Calculated properties

crystal & space group & theory & remark & result \\
\hline
Hf2 Ti3 Zr2 & #12 & DFT-r2SCAN & - & reflectance (450 nm) 56 %; reflectance (550 nm) 56 %; reflectance (633 nm) 61 %; reflectance (650 nm) 61 % \\
Fe3 Si1 W2 & #194 & DFT-r2SCAN & metallic, and in good metals electrons carry most of the heat & bulk over shear modulus 1.74; longitudinal sound speed 5.83 km/s; transverse sound speed 3.32 km/s; mean sound speed 3.69 km/s; Debye temperature 472 K; minimum lattice thermal conductivity 1.3 W/(m K) \\
Fe4 O5 & #63 & r2SCAN+U & - & electrons per atom (filled shells, Fe 3d) 5.9; band centre from the valence band top (filled shells, Fe 3d) -5.18 eV; electrons per atom (filled shells, O 2p) 5.2; band centre from the valence band top (filled shells, O 2p) -4.20 eV \\
Ag1 Mn1 O1 Te1 & #129 & DFT-r2SCAN & - & mean Bader basin volume (Ag) 21.6 Å³; mean Bader basin volume (Mn) 11.3 Å³; mean Bader basin volume (O) 14.4 Å³; mean Bader basin volume (Te) 32.3 Å³ \\
Sr2Ir3PtSi4 & P-4m2 & DFT-r2SCAN & - & calculated band gap with spin-orbit coupling 0.00 eV \\
Sr6Ag5Sn & Cmmm & DFT-r2SCAN & - & unscreened plasma energy of free electrons 3.20 eV; least unscreened plasma energy over polarisations 3.09 eV; lowest plasmon 6.99 eV; plasmonic quality −ε1/ε2 at 633 nm 0.55; sunlight absorbed by an opaque piece 41 %; daylight through a 10 nm film 46 % \\
Mg2 Zn3 Zr1 & #123 & DFT-r2SCAN & - & bulk modulus 72 GPa \\
Ge4 Sr3 Zn4 & #71 & DFT-r2SCAN & - & states at the Fermi level 0.19 per eV per atom \\
FeRhSe2 & P-4m2 & r2SCAN+rVV10 & - & log moment slope with log volume 0.22; hydrostatic bulk modulus 35.2 GPa \\
Ba3 O6 Pu1 & #14 & DFT-r2SCAN & - & hole mass (along b) 6.5 m_e; hole mass (along c) 18 m_e \\
LaNiCuIn2 & P4/nmm & DFT-r2SCAN & - & formation energy -0.37 eV per atom \\
Cu4 Ho3 Si4 & #71 & DFT-r2SCAN & - & elastic constant (C11) 230 GPa; elastic constant (C12) 76.0 GPa; elastic constant (C13) 57.7 GPa; elastic constant (C22) 215 GPa; elastic constant (C23) 54.9 GPa; elastic constant (C33) 240 GPa \\
Cr2 Na2 Se6 Ti1 & #12 & r2SCAN shifted to the HSE06 gap & - & refractive index at long wavelengths 3.04; electronic permittivity 9.24; refractive index at 589 nm 3.07; birefringence at long wavelengths 0.694; birefringence at 589 nm 0.053; onset of direct absorption at 1 per μm 1.37 eV \\
Mn1 Ni6 Rh5 & #71 & DFT-r2SCAN & - & magnetisation 1.07 T; spin polarisation at Fermi level -48 % \\
In2 Pt2 Zn1 & #71 & DFT-r2SCAN & - & nearest neighbours (Pt–Zn) 2.52 Å; nearest neighbours (Pt–In) 2.82 Å \\
B2 Bi2 Ca1 O7 & #62 & DFT-HSE06 & - & calculated band gap 4.38 eV \\